Simulation summary

orthorhombic TlSn₃Te₄ (Cmmm) by r2SCAN+rVV10 => K0 44 GPa
BaCdO2 (Pnma) by r2SCANh, of the electrons alone, at long wavelengths => birefringence magnitude 0.018, optical index n 2.089
Bi3ScS6 (P21/m) by HSE06 => calculated minimum direct band gap 2.06 eV, D_calc 5.68 g/cm^3, energy relative to the most stable decomposition products 50 meV atom⁻¹
delafossite CuCoO₂ (R-3m) by HSE06 => calculated VBM–CBM gap 2.5 eV
Ba3O (P63/mcm) by r2SCAN => maximum local moment m_max 0.06 μ_B, saturation magnetic polarisation Js 0.08 T, Fermi-level spin polarization magnitude 22 %
cubic Mg₄Se₃S (P-43m) by r2SCAN+rVV10 => atomic volume 25 Å3/atom
tetragonal Mg₂HgZnS₄ (I-42m) by HSE06 => calculated minimum direct band gap 2.79 eV
monoclinic Mg₂InSbN₄ (Pc), temperature: 900, bands: hse06, carriers: electrons, doping: 19 by strained cells' stresses (r2SCAN) => longitudinal elastic constant cl (input to AMSET) 214 GPa
orthorhombic CaNiSi₂ (Cmcm) by r2SCAN => bulk resistivity at room temperature 19 micro-ohm cm
orthorhombic PbHgSe (Cmme), wavelength: 555, thickness: 200 by r2SCAN, for the best-conducting or the mean polarisation (remark: above a zero of ε1 at 0.72 eV that is too damped to count) => first plasmon energy Ep (best-conducting or mean polarisation) 12.76 eV
orthorhombic Zr₃PbN (Cmcm) by r2SCAN => magnetic moment 0.0 μB per atom
CaIn2Bi (P4mm) by r2SCAN+rVV10 => D_calc 7.06 g/cm^3, cohesive energy (E_coh) 2.98 eV atom⁻¹, N(EF) 0.324 per eV per atom
CuAlTe2 (I-42d) by HSE06 => HSE06 conduction-band complexity factor 3.5, smallest principal electron effective mass (HSE06) 0.35 m_0, HSE06 conduction-band effective mass in the heavy-mass direction 0.49 m_0, minimum same-k energy spacing from the lowest conduction band to the next near the conduction band minimum in HSE06 0.00 eV, assured HSE06 conduction-band complexity factor 1.1, assured conduction-band density of states effective mass at the HSE06 level 0.33 m_0
orthorhombic LiSc₃S₄ (Cmmm) by r2SCAN => magnetic moment 0.0 μB per atom
wurtzite InN (P63mc) by r2SCAN => D_calc 6.86 g/cm^3, cohesive energy (E_coh) 3.69 eV atom⁻¹ [lab value: density = 6.81 g/cm³ (298 K), cohesive energy = 3.99 eV per atom (wurtzite)]
orthorhombic Hg₂CdTeSe₂ (Cmc2₁) by r2SCAN+rVV10 => D_calc 7.20 g/cm^3, energy relative to the most stable decomposition products 43 meV atom⁻¹, cohesive energy (E_coh) 2.12 eV atom⁻¹